Calculated properties

ωB97M-V/C-PCM//B3LYP-D4 with no outer waters run on reaction of aqueous Cu(CN)(H₂O)₃ with CN⁻ to form Cu(CN)₂(H₂O)₂⁻ and H₂O, ligand, in any protonation state: cyanide (remark: the same calculation in ωB97M-V/SMD missed its lab check) finished: binding constant expressed as log10 K at 25 °C = 11.7
HISS run on near-interfacial V_O defect with one Cl atom added, a-SiO₂ on a-InGaZnO₄, model #2, 1.2 Å from interface 1 on the amorphous InGaZnO₄ side (remark: one site in one model; not checked against measurements) finished: energy required to remove the Cl atom to a free neutral atom at fixed defect charge +1 = 4.38 eV, Cl binding energy with EF at the conduction band edge of a-InGaZnO₄ (free-atom reference, positive = bound) = 3.49 eV
HSE06 ΔSCF on r2SCAN geometries run on 4H-SiC [P63mc], F on C's site, 4H polytype, charge -1, on the C site with 4 Si at 1.88 to 1.90 Å, atom: F with 1 Si at 1.63 Å, part of the defect (remark: such values missed their lab check, which had only other elements) finished: F 1s BE shift referenced to the fluorine-on-carbon defect with charge +1 = -1.89 eV
r2SCAN+rVV10//rev-vdW-DF2 run on CH₃CH₂CH₂C* on Al/Ni-terminated NiAl(110) (remark: the same calculation in rev-vdW-DF2 missed its lab check) finished: formation energy w.r.t. CH₄(g) + H₂(g) = 3.51 eV
PBE0-D3(BJ)/SMD//B3LYP-D4 with 12 explicit outer waters run on the aqueous equilibrium [Al(H2O)6]³⁺ + P2O7⁴⁻ ⇌ [Al(HP2O7)(OH)(H2O)3]⁻ + 2 H2O, ligand, in any protonation state: pyrophosphate (remark: the same calculation in ωB97M-V/SMD missed its lab check; the method's mean absolute error on like measurements is 2.2 log units) finished: binding constant expressed as log10 K at 25 °C = 17.0
transition-state theory on optB88-vdW//r2SCAN+rVV10 run on clean TiN(100), reaction [C2F3O2]* + Ru(EtCp)2 → EtCp* + [C2F3O2]Ru(EtCp)* (Ru(EtCp)2 = bis(ethylcyclopentadienyl)ruthenium) at a full inhibitor layer of CF3COOH (bound by CF3COOH → C2O2F3* + ½ H2; 5.6 per nm²), 1.78 nm² surface unit cell, gas-phase pressure of 10 Pa (remark: not checked against measurements; from a constrained structure, not a true saddle; the final products' energy is unknown; with estimated vibrations) finished: base-10 logarithm of the per-site net rate in s⁻¹ at 150 °C, assuming no competing reactions = -82.1, base-10 logarithm of the per-site net rate in s⁻¹ at 250 °C, assuming no competing reactions = -66.6, base-10 logarithm of the per-site net rate in s⁻¹ at 350 °C, assuming no competing reactions = -56.0
rev-vdW-DF2//r2SCAN+rVV10 run on amorphous HfO2 with 6.7 OH per nm², reaction [C5H7O2]* + HfI4 → I* + [C5H7O2]HfI3* at a full inhibitor layer of acetylacetone (enol) (bound by Hacac + OH* → C5H7O2* + H2O; 3.3 per nm²), less one molecule per cell,, 1.19 nm² cell (remark: not checked against measurements; from a constrained structure, not a true saddle; one patch of a glass that a learned potential made; the constraint may raise the top) finished: energy of the transition state with respect to the separated reactants = 0.89 eV, activation barrier relative to the adsorbed state = 1.85 eV
DFT-r2SCAN run on wurtzite ZnO with Mg on 8.33% of the cation sites, stress-free, one quasi-random Zn44Mg4O48 cell (remark: not checked against measurements) finished: thickness coupling coefficient kt² = 8.6 %
DFT-r2SCAN run on gallium zinc oxide (amorphous, 2 Ga per 1 Zn), O atom (bonded to 2 Ga and 1 Zn; 3.92 Å from the defect) at interstitial H (charge +1; as a hydroxyl; nearest metals Ga at 2.4 Å, Zn at 2.5 Å, Ga at 2.7 Å, Ga at 2.8 Å and Zn at 2.8 Å) (remark: not checked against measurements; a learned potential made the glass; without the cell's charged background, about 0.2 eV higher per unit of positive charge; with the core hole its sign may differ) finished: O 1s binding energy shift in the initial-state approximation, relative to the O mean in the pristine film = -0.35 eV, initial-state oxygen 1s core-electron binding energy minus that of the same atom without the defect = 0.14 eV
ωB97M-V//r2SCAN+rVV10 run on bare GaAs(110) surface, reaction Al(CH3)3(g) → Al(CH3)2* + CH3* (dissociative adsorption; Al(CH3)2 goes to the As atom and CH3 to the Ga atom) at two bonded surface atoms (bare Ga and bare As), 1.35 nm² supercell (remark: r2SCAN+rVV10 missed its lab check on barriers) finished: Ea from the adsorbed state = 0.19 eV, ETS − E(separated reactants) = -1.03 eV, activation energy of the reverse reaction = 0.37 eV
B2GP-PLYP-D3(BJ)//ωB97X-D3(BJ) run on gaseous TaCl(OMe), name: chloro(methoxo)tantalum (remark: a ground state's spin is unsure) finished: electronic energy of the S = 3/2 state relative to the S = 1/2 state = 0.01 eV
LAK on r2SCAN geometries run on amorphous multicomponent oxide with In, Ga and Zn cations in a mole ratio of 2:1:3, Zn atom (neighbours O at 1.90, 1.98 and 2.15 Å; H at 1.62 Å; nearest metal Ga at 2.63 Å; 1.62 Å from the defect) at an O vacancy holding one H (charge -1; as H on metal; the missing O was bonded to 2 In, 1 Ga and 1 Zn; nearest metals In at 2.1 Å, Zn at 2.1 Å, Ga at 2.1 Å, In at 2.2 Å and Zn at 3.3 Å) (remark: such values missed their lab check; a learned potential made the glass; metals trap two of the electrons, and in HSE06 such forms are almost never as stable as charge +1; includes a lasting rearrangement of the glass) finished: nuclear quadrupole coupling constant C_Q of ⁶⁷Zn = 27.3 MHz, asymmetry parameter of the nuclear quadrupole interaction = 0.49
r2SCAN+rVV10 run on amorphous SiO₂ with a surface OH density of 4.1 nm⁻², band of the symmetric Si-Cl stretch of Cl bonded to Si (mixed with the torsion of OH bonded to Si; skeletal bend at Si bonded to two Cl and two O; one mode per cell) at the reacting site after the step O-H* + O-SiCl3* → (O)2SiCl2* + HCl (earlier: SiCl4 binds at O-H and loses Cl as HCl), 1.5 nm² surface cell (remark: such values missed their lab check in r2SCAN+rVV10; one small patch, and a learned potential made the glass; the product may have lower forms; less sure, as it couples to atoms that were held) finished: harmonic normal-mode frequency = 535 cm^-1
rev-vdW-DF2 run on cyclo[C(CH₂CH₃)CH₂CH₂CHCH](ads) on Ru(10-15) (remark: this method missed its lab check) finished: formation energy w.r.t. CH₄(g) + H₂(g) = 3.92 eV
ωB97M-V//ωB97X-D3(BJ) run on gas-phase dissociation InMe(OtBu)⁺ → InMe + OtBu⁺ (rearranged) (remark: not checked against measurements) finished: E_diss at 0 K = 1.46 eV
ωB97X-D3(BJ) run on gaseous Hf(NCO)4⁺, doublet, cation of: tetrakis(isocyanato)hafnium finished: charge on the Hf atom from Hirshfeld population analysis (HPA) = 1.07 e, least positive Hirshfeld charge on one isocyanato ligand = -0.13 e, most positive Hirshfeld charge on one isocyanato ligand = 0.10 e, Hirshfeld spin population on the Hf atom = -0.02, lowest Hirshfeld spin population on one isocyanato ligand = 0.00, highest Hirshfeld spin population on one isocyanato ligand = 0.51
ωB97M-V/SMD//B3LYP-D4 with no outer waters run on water-solvated [GeCl₄] complex, tetrahedral configuration, multiplicity 1 finished: IAO charge on Ge = 1.07 e, mean IAO charge of the coordinated chlorine atoms = -0.27 e
RPBE run on MoP [P-6m2, hexagonal], WC-type, uniaxial tension along [10-10], other stress components relaxed (remark: not checked against measurements) finished: engineering strain corresponding to the ideal tensile strength = 18.6 %
DFT-HSE06 run on monoclinic ZrO2 [P21/c], C on O's site, charge +3, spin 1/2, on the O site with 3 Zr at a mean 2.09 Å, about C1 symmetry, nucleus: Zr with 6 O at 2.03 to 2.32 Å and 1 C at 2.48 Å, 2.48 Å from the atom with the most spin finished: f-orbital spin population in the atom's PAW sphere = 0.001 electrons
ωB97M-V//r2SCAN+rVV10 run on GaCl₃ on hydroxylated wz-ZnO(0001) with 5.6 nm⁻² bridging OH, coverage 0.92 per nm², reacted: split into GaCl2 (on O and Zn) and Cl (on Zn), 1 Ga-Cl bond opened (remark: not checked against measurements; the slab has an unscreened polarization field; counts from the monomer, though the vapour can be largely dimers; other products may be lower) finished: reactive adsorption energy relative to the gas-phase molecule (negative = exothermic) = -4.14 eV
CCSD(T)//ωB97X-D3(BJ) run on gas-phase dissociative ionization e⁻ + HfCl2(OEt) → HfCl2 + OEt⁺ (rearranged) + 2 e⁻ (remark: not checked against measurements; spin-contaminated) finished: reaction threshold energy from thermochemistry at 0 K = 11.60 eV
ωB97M-V/SMD//B3LYP-D4 run on aqueous cleavage of the Si-O bond of SiF-O at a corner of the cage Si4O6, whose other corners bear H (a cluster model of SiO2) by H3PO4, explicit solvation by 3 further H2O, 1 mol dm⁻³ etchant, by an associative mechanism (remark: this method missed its lab check) finished: ΔE_elec of the adduct intermediate Int3 vs. separated reactants = -50.8 kJ mol⁻¹, electronic energy of the fourth transition state (Si–O bond breaking) with respect to the isolated reactants = -45.9 kJ mol⁻¹, product complex (PC) electronic energy relative to infinitely separated reactants = -116.6 kJ mol⁻¹
DFT-r2SCAN run on Al₃Sc [Pm-3m, cubic], V_Al–O complex, O with 3 Al and 2 Sc neighbors, incl. Al vacancy formation, μ_O from H₂O with H₂ as product, μ_Al from pure Al (remark: not checked against measurements) finished: solution energy without ZPE correction = 0.60 eV, ZPE-corrected solution energy = 0.36 eV
LAK on r2SCAN geometries run on a-InGaZnO₄ (low density, 5.53 g/cc), In atom (bonded to 6 O at 2.12 to 2.29 Å), undefected host, quenched structure no. 1 (remark: such values missed their lab check, which had only other elements; a learned potential made the glass) finished: nuclear quadrupole interaction constant C_Q(¹¹⁵In) = 194 MHz
ωB97M-V//ωB97X-D3(BJ) run on gaseous BCl(OMe), name: chloro(methoxo)boron finished: energy of the relaxed cation relative to the cation at the neutral geometry = -1.80 eV, anion relaxation energy (E_relaxed − E_neutral geometry) = -0.49 eV
RPBE//rev-vdW-DF2 run on MoO₂Br₂* + Al* → MoO₂Br* + AlBr* on Mo(111) finished: activation energy relative to the separately adsorbed reactants = 0.75 eV
ωB97M-V//ωB97X-D3(BJ) run on CO neutral loss (Rh(CO)(NO)⁻ → Rh(NO)⁻, gas phase) (remark: not checked against measurements; the double hybrid and the other functionals disagree; spin-contaminated) finished: E_diss at 0 K = 2.07 eV
optB88-vdW//rev-vdW-DF2 run on PH₃ adsorbed on the Mo/N-terminated (001) surface of β-Mo₂N (remark: the same calculation in rev-vdW-DF2 missed its lab check) finished: energy of adsorption (negative = exothermic) = -1.26 eV
rev-vdW-DF2 run on P2 adsorbed on Si-terminated MnP-type RhSi(011) (axes b < a < c) finished: nearest-neighbour P_ads–Si_surf distance = 2.23 Å, nearest-neighbour P_ads–Rh_surf distance = 2.42 Å, intra-adsorbate P–P bond length = 2.25 Å
PW6B95-D3(BJ)//ωB97X-D3(BJ) run on gas-phase protolysis MoCp(CO)2(NO) + CH3OH → Mo(CH3O)(CO)2(NO) + CpH (remark: the same calculation in ωB97M-V missed its lab check on transition metals' reaction enthalpies) finished: ΔH of reaction at 298 K = 139.4 kJ mol⁻¹
DFT-HSE06 run on cubic AlP, interstitial titanium (Tiᵢ) (remark: a lower state may be missing; a further charge may be stable; this method missed its lab check) finished: lower limit of the stable charge states = 0.00 e
r2SCAN+rVV10 run on rutile TiO2 with 1 In for Ti and 1 Sb for Ti in 8 formula units, lowest arrangement found, stress-free, space group Cm, the ideal rutile cell's axes a ≤ b (remark: this method missed its lab check; the cell is polar, so this may be a frozen ferroelectric's response; undoped rutile TiO2 comes out much too soft) finished: frequency of the soft mode polarized along a = 85 cm^-1, polar soft-mode frequency ωSM along b = 85 cm^-1, soft-mode frequency ωs in the c direction = 80 cm^-1, soft-mode dielectric strength normalised to the sum over all polar phonons (E ∥ a) = 0.29, soft-mode fraction of the ionic dielectric tensor component ε_ion,bb = 0.29, relative contribution of the soft mode to the lattice dielectric constant along c = 0.47